Computed values

Crystal, Symmetry, Case, Method, Remark, Result, measured
ZrHfCN, P-6m2, 2 + 2 superlattice, HSE06, doubtful: it includes the strain energy of another functional's geometry, formation energy -1.47 eV per atom, -
Sn6TeSe, Pmmm, 1 + 1 superlattice, rMS-RPBEl, -, formation energy -0.09 eV per atom, -
AlB2-type HfB2, P6/mmm, -, r2SCAN, -, elastic constant C33 458.6 GPa; elastic constant C44 270.1 GPa; Poisson's ratio (Hill average) 0.129; longitudinal speed of sound in a polycrystal 7.281 km/s; transverse speed of sound in a polycrystal 4.752 km/s; elastic Debye temperature 722.7 K, "Poisson's ratio 0.12 (AlB2 type), Debye temperature 550 K"
CrVN, P31m, 1 + 1 superlattice, HSE06, -, density of states within about 0.4 eV of the Fermi level 0.576 states/eV per atom; highest zone-centre vibration of the computed cell 698.7 cm⁻¹, -
PtCo3, Pmmn, -, WC, -, density of states within about 0.4 eV of the Fermi level 0.889 states/eV per atom; spin polarisation near the Fermi level -48.72 %; largest spin moment on one atom 1.732 μB, -
ZrVPt4Ga2, P-3m1, 2 + 2 superlattice, mBEEF, -, density of states within about 0.4 eV of the Fermi level 0.509 states/eV per atom, -
Mg2SiAl2, P2/m, -, LDA, -, density of states within about 0.4 eV of the Fermi level 0.389 states/eV per atom, -
Zn2VSe4, I-4, -, SCAN, -, net magnetic moment 0.14 μB per atom, -
CaMnO2, Pmmn, 4 + 4 superlattice, r2SCAN, not the ground state, net magnetic moment 1.25 μB per atom, -
GaAlPt2Co2Mn2, Pmn21, 2 + 2 superlattice, PBEsol, -, volume 12.9 Å³ per atom, -
zirconium disulphide (ZrS2), R-3m, -, rev-vdW-DF2, -, volume 22.7 Å³ per atom, -
Ag3Cu3Ti2, Pmm2, 1 + 1 superlattice, MS0, -, density of states within about 0.4 eV of the Fermi level 0.589 states/eV per atom, -
indium orthoniobate (InNbO4), P21212, -, SevenNet-0 (machine-learned potential), -, formation energy -2.14 eV per atom, -
NiMnZr8, C2/m, 1 + 1 superlattice, MACE-MPA-0 (machine-learned potential), -, bulk modulus 97 GPa, -
MgMnMo2O8, P-1, 2 + 2 superlattice, SevenNet-0 (machine-learned potential), not the ground state, bulk modulus 115 GPa, -
NbTiC, P3m1, 3 + 3 superlattice, PBEsol, -, density of states within about 0.4 eV of the Fermi level 0.757 states/eV per atom, -
Ni2ZrHfSi2Ge2, Pmm2, 1 + 1 superlattice, HSE12, -, density of states within about 0.4 eV of the Fermi level 0.388 states/eV per atom, -
Po2Bi2S, -, "2D sheet, two layers, parallel, Po over Bi", HSE12, -, electron affinity 4.25 eV, -
FeHf6Se2, P-62m, -, r2SCAN, -, lattice constant a 7.479 Å; lattice constant c 3.459 Å; density 12.73 g/cm³; mean distance to the nearest neighbour 2.703 Å; mean distance from Hf to its 2 nearest neighbours 2.685 Å, -
CdZnCr2Hf4, Pmmm, 2 + 2 superlattice, r2SCAN+rVV10, -, volume 17.8 Å³ per atom, -
Ba2Ir3Pt, R-3m, -, PBEsol, -, theoretical band gap 0.00 eV, -
Lu2SbAs, R-3m, -, SOGGA11, -, density of states within about 0.4 eV of the Fermi level 0.152 states/eV per atom, -
GaInSSe2, -, 2D sheet, HSE06+D3(BJ), -, theoretical smallest direct gap 1.357 eV, -
TiCrAu10, Pmmm, 1 + 1 superlattice, r2SCAN, -, volume 17.3 Å³ per atom, -